According to DFT-r2SCAN, Ag6GeO4(SeO4) in I41/amd, no. 141 has a Se–O nearest-neighbor distance of 1.65 Å, a Ge–O nearest-neighbor distance of 1.76 Å and an Ag–O nearest-neighbor distance of 2.19 Å.
At the DFT-r2SCAN level, SrCu2O4 in I41/a, no. 88 (at 600 K) shows a median MFP of heat-carrying phonons of 31 nm, a median heat-carrier speed of 3.0 km s⁻¹ and a median lifetime of the phonons responsible for heat conduction of 9.2 ps.
At the r2SCAN + SOC level, holes in Ba(NH3)(BH4)2 in Pnma (remark: The holes are so heavy that they may hop rather than move in bands, which the calculation assumes) shows a Seebeck coefficient α for a doping density of 1e+18/cm³ at 600 K of 794 uV/K, a Seebeck coefficient α for a doping density of 1e+19/cm³ at 600 K of 595 uV/K, a Seebeck coefficient α for a doping density of 1e+20/cm³ at 600 K of 396 uV/K and a Seebeck coefficient α for a doping density of 1e+21/cm³ at 600 K of 193 uV/K.
At the r2SCAN and r2SCAN+rVV10 level, CaY2Te2Se2 in P2/m, no. 10 shows a high-frequency dielectric constant of 6.60, a lattice contribution to the static dielectric constant of 7.21, a refractive index n of 2.57, a double refraction of 0.214, a below-bandgap Fresnel reflectance of 0.193 and an electronic dipole polarizability of 34.0 Å³ per formula unit.
At the r2SCAN + SOC level, NaCdSb in Pnma, no. 62 (remark: The undoped crystal's own electrons and holes change the coefficient by 10 μV/K or more up to 10¹⁸ per cm³ at 300 K, up to 10¹⁹ at 600 K and up to 10²⁰ at 900 K, and the second set's often at heavier doping and lower temperature too. Those values, of which some even have their sign reversed, hang on the gap, and on giving electrons and holes the same relaxation time. r2SCAN usually makes a gap too narrow. HSE06 gives these bands a gap of 0.43 eV) shows an undoped thermopower at 300 K with ∇T along c of -415 uV/K, an undoped thermopower at 600 K with ∇T along c of -249 uV/K and an undoped thermopower at 900 K with ∇T along c of -201 uV/K.
At the DFT-r2SCAN level, KNaAl2O(AsO4)2 in Pnma shows a vib. free energy (50 K) of 76 meV per atom, a vib. free energy (100 K) of 74 meV per atom, a vib. free energy (200 K) of 65 meV per atom, a vib. free energy (298 K) of 49 meV per atom, a vib. free energy (600 K) of -33 meV per atom and a vib. free energy (1000 K) of -197 meV per atom.
According to DFT-r2SCAN, Ruddlesden–Popper Sr4Ru3O10 in Cmce, no. 64 has a formation enthalpy of -2.18 eV/atom.
At the r2SCAN + SOC level, electron carriers in BaP4Te2 in Pnma, no. 62 shows a Seebeck coefficient α for a doping density of 1e+18/cm³ at 600 K of -568 uV/K, a Seebeck coefficient α for a doping density of 1e+19/cm³ at 600 K of -374 uV/K, a Seebeck coefficient α for a doping density of 1e+20/cm³ at 600 K of -204 uV/K and a Seebeck coefficient α for a doping density of 1e+21/cm³ at 600 K of -94 uV/K.
At the DFT-r2SCAN level, RbZn(HSeO3)2Br in P2/c, no. 13 shows an RMS atomic displacement (H, a axis, 298 K) of 0.171 Å, an rms displacement u_rms of H along [010] at T = 298 K of 0.191 Å, a u_rms,∥c(H, 298 K) of 0.189 Å, an RMS atomic displacement (Se, a axis, 298 K) of 0.128 Å, an rms displacement u_rms of Se along [010] at T = 298 K of 0.130 Å and a u_rms,∥c(Se, 298 K) of 0.099 Å.
At the DFT-r2SCAN level, Na6WP4 in P63mc, no. 186 (at 600 K) shows a median MFP of heat-carrying phonons of 14 nm, a median heat-carrier speed of 2.3 km s⁻¹ and a median lifetime of the phonons responsible for heat conduction of 5.3 ps.
At the DFT-PBEsol level, L12 Fe3Ge shows an electron-phonon resistivity at 300 K of 24.0 μΩ cm.
According to DFT-r2SCAN, CrN in P63/mmc, no. 194 has a root-mean-square displacement of Cr along one axis at 0 K of 0.035 Å and a root-mean-square displacement of N along one axis at 0 K of 0.048 Å.